Calculated properties

PBEsol gives BaMg$_{2}$AuCd [I4mm] an average DOS within approximately ±0.4 eV of the Fermi level of 0.642 states/eV per atom. TPSS gives CoPt$_{2}$Al$_{2}$ [Imm2] an average DOS within approximately ±0.4 eV of the Fermi level of 0.690 states/eV per atom. PBEsol gives MnCoSi [Pnma] a total magnetic moment per atom of 1.1 μB per atom. PBEsol gives MgZnO2 [P3m1] (1 + 1 superlattice) a bulk modulus B$_{0}$ of 131 GPa. r2SCAN predicts that RuCoCuAl [P4mm] has a volume of 12 Å³ per atom. PBEsol predicts that Ta$_{2}$Nb$_{2}$C$_{3}$ [R3m] (4 + 4 superlattice) has a formation energy from the elements of -0.7 eV atom⁻¹. PBEsol predicts that Cs$_{2}$LaReN$_{4}$ [I-4] has a volume of 22 Å³ per atom. PBEsol predicts that Mn2NiPdAl4 [Pmmm] (2 + 2 superlattice) has a total magnetic moment per atom of 0.5 μB per atom.